monoclinic RbCo₃O₆ [C2/m, No. 12] / DFT-r2SCAN / shear modulus G 34 GPa / Young's modulus E 89 GPa
monoclinic Y₅Pd₂ [C2/c, No. 15] / DFT-r2SCAN / E_form -0.53 eV/atom
Pt7In [Fm-3m], (331) surface / DFT-r2SCAN / surface energy σ 1.69 J/m^2
ericlaxmanite (Cu₄O(AsO₄)₂), neutral vacant oxygen site (Vac_{O}), O-rich / DFT-r2SCAN / defect formation enthalpy ΔHf 2.09 eV
rhombohedral NaSbSe₂ [R3̄m, No. 166] / DFT-r2SCAN / volume per atom 25.8 A^3/atom
cubic ordered Ge₀.₂₅Si₀.₇₅Te [Pm3̄m, No. 221] / DFT-HSE06 / calculated electronic band gap 0.00 eV
cubic HfRh₃ [Pm3̄m, No. 221] / DFT-r2SCAN / E_form -0.79 eV/atom
tetragonal Y₄Ga₂N [I4/mmm, No. 139] / DFT-r2SCAN / shear modulus G 42 GPa / Young's modulus E 107 GPa
(101) orthorhombic cesium lead tribromide surface [Pnma, No. 62] / r2SCAN+rVV10 / surface energy σ 0.22 J/m^2
tetragonal Cs₂Ag₂TiS₄ [P4₂/mcm, No. 132] / DFT-r2SCAN / calculated density 4.31 g/cm3 / decomposition energy ΔEd (compound minus competing phases) -58 meV atom⁻¹ / energy of cohesion 3.82 eV/atom
(010) triclinic copper(II) hexafluorotitanate surface [P1̄, No. 2] / r2SCAN+U+rVV10 / ionisation energy 9.14 eV
cubic ordered W₀.₇₅Mo₀.₂₅ [Fm3̄m, No. 225], dilute-limit Sn incorporation / DFT-r2SCAN / solution enthalpy ΔH_sol of tin 1.33 eV / Sn solution enthalpy at saturation 1.33 eV / V(cell with one Sn solute) − V(pristine cell) 3.6 Å3